crystal & system & functional & remark & log10 of the reverse rate coefficient in s⁻¹ per surface site at 300 °C, for unit coverages of the reacting species & log10 of the reactive uptake coefficient at 300 °C, excluding site blocking by the layer \\
\hline
elementary step *SiH$_{3}$Cl → *SiH$_{2}$Cl + *H on Si-terminated C54-TiSi$_{2}$(111) in the presence of 1.7 preadsorbed C$_{6}$H$_{6}$ per nm² & slab area 1.82 × 10⁻¹⁴ cm² per cell & harmonic transition-state theory on rev-vdW-DF2 & this method missed its lab check on clean surfaces' barriers & 8.3 & 0.0 \\